Within r2SCAN, an isolated Tc solute atom in Ti2GeSi3 [C222_1, no. 20] is found to have an enthalpy of solution of Tc substituting for Ti of -1.20 eV, an enthalpy of solution of Tc substituting for Ti at the solubility limit of 0.28 eV and a Tc_Ti defect relaxation volume ΔV_rel of -5.2 Å³.